Simulation summary

HfTiCo2B6 [C2/m] (2 + 2 superlattice) was studied in PET-OMat-S (machine-learned potential), where its enthalpy of formation equals -0.69 eV atom⁻¹.